DFT results

Task: estimate the r2SCAN result for monoclinic Ni8Al2Sn in No. 12.
Answer: reflectivity at 450 nm 49 %, reflectivity at 550 nm 59 %, reflectivity at 633 nm 62 % and reflectivity at 650 nm 62 %

Task: estimate the r2SCAN result for Y3Zn3Al2 in Cmcm.
Answer: plasma frequency ω_p 2.84 eV, RMS Fermi velocity 3.21 ×10⁵ m/s, λ × ρ_0 22.1 ×10⁻¹⁶ Ω m², minimum plasma energy ħω_p 2.60 eV, maximum plasma frequency 3.25 eV and ρλ along the most favorable axis 17.5 ×10⁻¹⁶ Ω m²

Task: estimate the HSE06 result for triclinic VTeSe4 in No. 2.
Answer: calculated E_gap 0.00 eV

Q: What does r2SCAN give for Mn2Pd3Pt2 in C2/m?
A: The formation energy from the elements is -0.42 eV/atom.

Task: estimate the r²SCAN+U result for orthorhombic Zn3Co2Fe12O24 in No. 44.
Answer: mean atomic volume 11.0 Å³/atom

Task: estimate the r²SCAN+rVV10 result for monoclinic C10H8O6Pb in No. 15.
Answer: effective electron mass at 4° to the c direction 1.6 m₀, effective mass of electrons at an angle of 4° to the normal of the (100) plane 7.0 m₀ and electron mass parallel to the b-axis 7.3 m₀

Task: estimate the r2SCAN result for orthorhombic BaRuZn3 in No. 74.
Answer: density of states at the Fermi energy 0.32 per eV per atom

Task: estimate the r²SCAN+rVV10 result for monoclinic Na2ScSbSe4 in No. 10.
Answer: formation energy from the elements -1.28 eV/atom

Task: estimate the r²SCAN+rVV10 result for orthorhombic Sr2Pd3Bi4 in No. 69.
Answer: density of states at the Fermi energy 0.46 per eV per atom

Q: What does r²SCAN + spin-orbit coupling give for monoclinic Sr3CeTh2As6 in No. 12?
A: The depth of the split-off band below the valence-band maximum is 0.16 eV, the valence-band spin-splitting energy is 0.00 meV, the linear-in-k valence-band spin-splitting parameter is 0.00 eV Å, the conduction-band spin splitting is 0.00 meV and the k-linear conduction-band spin-splitting coefficient is 0.00 eV Å.

Task: estimate the r2SCAN result for tetragonal CaFe2AsP in No. 107.
Answer: mean Bader atomic volume of calcium 14.0 Å³, mean Bader atomic volume of iron 12.3 Å³, mean Bader atomic volume of arsenic 25.4 Å³ and mean Bader atomic volume of phosphorus 22.9 Å³

Task: estimate the r²SCAN+rVV10 result for rhombohedral ZrBr in No. 166.
Answer: electric field gradient V_zz at Zr -1.14 ×10²¹ V/m², zirconium electric field gradient (EFG) asymmetry parameter 0.00, Zr quadrupolar coupling magnitude 4.84 MHz, max. NQR freq. (Zr) 1.45 MHz, electric field gradient V_zz at Br 4.54 ×10²¹ V/m² and bromine electric field gradient (EFG) asymmetry parameter 0.00